Simulation summary

Compound; Case; Method; Result
Ge(100)(2×1) with two H atoms per dimer (one on each Ge); etch step (*Ge)2(*GeH)Ge• + CHF3(g) → (*Ge)2(*GeH)GeF + CHF2(g) (the dangling bond taking F from CHF3), lateral cell size: 1.28 nm²; r2SCAN+rVV10; "change in the cell's outward dipole (at the transition state, from the surface before the step) 0.17 e Å; Hirshfeld charge of the reacting Ge atom (at the transition state) 0.11 e; Hirshfeld charge of the reacting C atom (at the transition state) 0.22 e; Hirshfeld charge of the reacting F atom (at the transition state) -0.20 e; change in the cell's outward dipole (after the step, with any gaseous product gone, from the surface before the step) -0.20 e Å"
α-cristobalite SiO2(101) with 4.9 OCH3 per nm²; etch step (*O)3Si(OCH3) + HF(g) + NH3(g) → (*O)2SiF(OCH3) + *OH + NH3(g) (HF breaking the Si-O back bond, with NH3 as the proton's relay), 1.63 nm² cell; r2SCAN+rVV10; change in the cell's outward dipole (after the step, with any gaseous product gone, from the surface before the step) 0.05 e Å